DFT results

Within HISS, O vacancy with added N near the amorphous HfO$_2$/amorphous InGa$_3$Zn$_2$O$_8$ interface (1.0 Å into the amorphous HfO2 from interface 1) (remark: one site in one model; a metastable level in HSE06; the same calculation in HSE06 missed its lab check) is found to have an ε(0/-1) − E$_{VBM}$, a-InGa$_3$Zn$_2$O$_8$ of 2.79 eV.

Within DFT-r2SCAN, Mo substituting for Si at the (112)[1-10] symmetric tilt grain boundary in C11b MoSi2 (one antisite atom per 0.82 nm²) (remark: not checked against measurements; the antisite atom relaxes over 1 Å off that site) is found to have a minimum segregation energy over all sites, relative to a substitutional site in bulk MoSi$_2$ (negative if bound) of -2.63 eV.

Within DFT-r2SCAN, interstitial H in amorphous In-Ga-Zn oxide (In:Ga:Zn = 1:2:1) (charge -1, with H bonded to Ga at 1.67 Å, Zn at 1.74 Å, and 2.39 Å from the nearest O) (remark: a learned potential made the glass; this method's wavenumbers just missed their lab check) is found to have a highest harmonic wavenumber of H of 1600 1/cm and a Bader atomic charge of H of -0.47 e.

The In-Pd pair (In on Cu's site and Pd on Cu's site) in Cu in Fm-3m (108-site supercell, 4.41 Å apart, on lattice sites 4.37 Å apart, sharing 2 host neighbours) was studied in PBEsol on rescaled r2SCAN geometries (remark: the same calculation in r2SCAN missed its lab check on indium's pairs in Cu and Ag), where its binding energy E$_b$ (positive values indicate an attractive interaction) equals 0.011 eV.

an isolated W adatom on a pseudomorphic Ag monolayer on Pt(111) was studied in DFT-PBEsol (remark: the same calculation in r2SCAN+rVV10 missed its lab check on metal adatoms; the added element's arrangement is assumed), where its adsorption energy referenced to the isolated gas-phase atom (negative if bound) equals -2.953 eV.

A surface Ga atom (bonded to 3 O, and to N of the adsorbate; 1.0 Å below the adsorbate-free surface's top heavy atom) beside the adsorbed product of the step O-H* + Ti(NMe2)4 → O-Ti(NMe2)3* + HNMe2 on OH-terminated amorphous InGaZnO$_4$ (6.9 OH nm⁻²) (coverage 0.86 per nm²) was studied in PBEsol ΔSCF on r2SCAN+rVV10 geometries (remark: its lab check passed, but had no case like this; one small patch, and a learned potential made the glass; the surface is metastable, as it has a lower form; the product may have lower forms), where its ΔBE(Ga 2p3/2) vs. the substrate peak equals 0.19 eV.

Within optB88-vdW//rev-vdW-DF2, the surface reaction of acac ligands with adsorbed N$_2$H$_4$ to adsorbed Hacac and NH$_2$NH on Rh(111) (Hacac: acetylacetone (enol), acac: acetylacetonate) (remark: the same calculation in rev-vdW-DF2 missed its lab check; a lower minimum lies just before the saddle) is found to have an energy barrier measured from the isolated adsorbed reactants of 0.29 eV.

CCHCH$_2$CCCH$_2$CH$_2$CHO(a) → CCHCH$_2$CCCH$_2$CH$_2$CO(a) + H(a) on the Ru(0001) facet was studied in r2SCAN+rVV10//rev-vdW-DF2 (remark: the same calculation in rev-vdW-DF2 missed its lab check), where its forward activation barrier from the adsorbed reactant equals 0.23 eV.

An O atom (in C9H24HfN3O3; bonded to O and C, and to Hf of the surface) of the adsorbed product of the step O-Hf(NEtMe)3* + O3 → O-Hf(NEtMe)2(NMeCHMe-OOOH)* (earlier: Hf(NEtMe)4 binds at O-H and loses NEtMe as HNEtMe) on hydroxylated m-HfO$_2$(-111) slab with 2.3 singly coordinated and 2.3 bridge-bonded OH groups per nm² of surface (coverage 0.76 per nm²) was studied in r2SCAN ΔSCF on r2SCAN+rVV10 geometries (remark: not checked against measurements; the product may have lower forms; less sure, as electrons probably drifted into a level that the hole pulls down), where its O 1s core-electron binding energy shift (ΔCEBE) relative to O bound to O in an isolated O$_3$ molecule equals -3.50 eV and its final-state contribution to the O 1s core-level shift relative to O bonded to O in gas-phase O$_3$ equals -2.89 eV.

Within r2SCAN molecular dynamics, the recoil ejection of SiCl from the surface of (111)-oriented Si slab terminated with one H per top atom and then given 5.2 Cl-for-H substitutions per nm² (kick along the outward normal to the group SiCl as a whole, which has 3 Si-Si bonds to the surface and whose Si lies 2.07 Å below the highest atom, 1.15 nm² cell at 0 K) (remark: this method missed its lab check on differences between elements' cohesive energies; the threshold for a recoil of one of its atoms alone could be quite different) is found to have a recoil energy threshold of 8.63 eV and a ratio of threshold recoil energy to frozen-atom removal energy of 1.39.

wurtzite AlN containing 8.33 at.% indium relative to total cations ((0001) film at 0% biaxial strain, one quasi-random Al44In4N48 cell, uniform polarization reversal through the layered hexagonal structure) was studied in r2SCAN+rVV10 (remark: not checked against measurements), where its ΔE$_{sw}$ (switching barrier) equals 473.1 meV per formula unit, its energy difference between the reversed and initial states at fixed dopant positions equals 0.1 meV per formula unit and its P$_s$ along c (ΔP/2) equals 132.5 μC cm⁻².

An O atom (bonded to 2 Ga and 2 Zn; 3.61 Å from the defect) at interstitial H (charge -1; as a hydroxyl; nearest metals Ga at 2.4 Å, Ga at 2.4 Å, Ga at 2.5 Å, In at 2.7 Å and In at 2.9 Å) in amorphous mixed oxide of indium, gallium and zinc in the atomic proportions 1:4:1 was studied in HSE06 on r2SCAN geometries (remark: such values missed their lab check; a learned potential made the glass; metals trap two of the electrons, and in HSE06 such forms are almost never as stable as charge +1; includes a lasting rearrangement of the glass), where its C_Q (e²qQ/h) of ¹⁷O equals 2.80 MHz.

Within scalar-relativistic r2SCAN, a single gas-phase pair of neutral Zr and Ba atoms (lowest electronic state found, relative to the separate atoms) (remark: not checked against measurements; r2SCAN's free Zr atom has a configuration that isn't the lowest in CCSD(T)) is found to have an interaction energy at a separation of 1.8 Å of 10.88 eV, an interaction energy at a separation of 2 Å of 3.976 eV, an interaction energy at a separation of 2.2 Å of 0.871 eV, an interaction energy at a separation of 2.4 Å of -0.590 eV and an interaction energy at a separation of 2.6 Å of -1.171 eV.

a wurtzite-phase AlN(0001) capacitor with MoO$_2$-terminated SrMoO$_3$(001) top and bottom electrodes shorted together (8 cation planes thick, cubic perovskite SrMoO3 strained to fit the film, single domain, planes counted from the interface that the polarization points away from) was studied in r2SCAN+rVV10 (remark: not checked against measurements; an electrode reconstructed; an interface reacted), where its cation–anion polar displacement along the film normal in cation plane 1 equals 0.78 Å, its cation–anion polar displacement along the film normal in cation plane 2 equals 0.56 Å, its cation–anion polar displacement along the film normal in cation plane 3 equals 0.56 Å, its cation–anion polar displacement along the film normal in cation plane 4 equals 0.57 Å, its cation–anion polar displacement along the film normal in cation plane 5 equals 0.57 Å and its cation–anion polar displacement along the film normal in cation plane 6 equals 0.57 Å.

polar orthorhombic (Pca21) ZrO$_2$ with Sr on 3.12% of the cation sites and Ta on 6.25% of the cation sites (stress-free, one quasi-random Zr29Ta2SrO64 cell, single domain, axis 1 the long one and 3 along the polarization as counted from fluorite) was studied in r2SCAN+rVV10, where its clamped-ion piezoelectric constant e33 equals 0.65 C/m2, its e33 − e33^(0), with e33^(0) the clamped-ion term equals -2.32 C/m2 and its C33 (clamped-ion) equals 420 GPa.

Zr(NMe2)4 adsorbed on α-cristobalite SiO2(101) with 4.9 Si-CH3 per nm² (coverage 0.61 per nm², intact) was studied in r2SCAN+rVV10 (remark: not checked against measurements), where its E$_{ad}$ (negative values indicate attraction to the surface) equals -0.60 eV.

A Zn atom (bonded to 4 O; 2.26 Å from the defect) at interstitial H (charge +1; as a hydroxyl; nearest metals Zn at 2.3 Å, Zn at 2.5 Å, Zn at 2.5 Å, In at 2.6 Å and In at 2.7 Å) in amorphous In-Ga-Zn oxide (In:Ga:Zn = 3:1:2) was studied in LAK on r2SCAN geometries (remark: such values missed their lab check; a learned potential made the glass; the sign means little, as η is near 1), where its ⁶⁷Zn C_Q equals -21.1 MHz.

Cl at the Σ9 (221)[1-10] symmetric tilt grain boundary in fcc Ir (substituting for Ir 3.7 Å from the boundary plane, one solute atom per 0.89 nm²) was studied in DFT-r2SCAN (remark: this method missed its lab check), where its energy of the segregated solute minus that of the solute on a substitutional site in bulk Ir equals -0.25 eV.

H$_2$O adsorbed at the bare TiN(111) surface terminated by Ti atoms (coverage 1.08 per nm², intact) was studied in r2SCAN+rVV10 (remark: the slab's magnetism is unchecked; the slab's magnetism is probably much exaggerated; at best metastable, as a reacted form is lower in r2SCAN+rVV10), where its surface preparation energy (distortion to the adsorption geometry) equals 0.04 eV, its E(adsorbate in adsorbed geometry) − E(relaxed free adsorbate) equals 0.01 eV, its interaction energy of the strained adsorbate and surface in the distortion/interaction analysis equals -0.94 eV, its non-local dispersion part of the adsorption energy equals -0.12 eV, its zero-point energy change upon adsorption (ΔZPE) equals 0.06 eV and its highest harmonic wavenumber of the adsorbate equals 3683 1/cm.

gaseous MgS⁺ (doublet, cation of: magnesium monosulfide) was studied in ωB97X-D3(BJ), where its Hirshfeld partial charge on magnesium equals 1.09 e, its Hirshfeld partial charge on sulfur equals -0.10 e, its Mg Hirshfeld spin population equals 0.05 and its S Hirshfeld spin population equals 0.95.

the gas-phase reaction TeMe(SMe) → TeMe + SMe was studied in a collision-limit estimate on PBE0-D3(BJ) (remark: not checked against measurements; spin-orbit coupling is treated only roughly), where its upper-limit estimate of log10(k$_∞$ / s⁻¹) at T = 200 °C equals -5.8, its upper-limit estimate of log10(k$_∞$ / s⁻¹) at T = 300 °C equals -1.7 and its upper-limit estimate of log10(k$_∞$ / s⁻¹) at T = 400 °C equals 1.1.

Within DFT-r2SCAN, Li solute in Al$_3$Sc in Pm-3m (rich limits set by the pure elements or spontaneous vacancies, ignoring other compounds) (remark: this method missed its lab check) is found to have an equilibrium E$_a$ for Al-vacancy-assisted diffusion from the ground-state site, Al-rich of 3.26 eV and a Q (V_Al mechanism, equilibrium, Sc-rich, from the most stable site) of 2.04 eV.

Within RPBE//rev-vdW-DF2, COH(a) → CO(a) + H(a) on the Al-terminated (110) face of Al$_3$Ta is found to have a forward activation barrier from the adsorbed reactant of 0.81 eV.

Within r2SCAN + SOC + Boltzmann transport, hexagonal Laves phase ScRu$_2$ (remark: the same calculation in r2SCAN missed its lab check; the mean free path is too short for Boltzmann transport to be reliable) is found to have a ρ$_{ph}$ along the a axis at 673 K of 194 micro-ohm cm, a ρ$_{ph}$ along the c axis at 673 K of 115 micro-ohm cm and a direction-averaged phonon-limited resistivity at 673 K of 158 micro-ohm cm.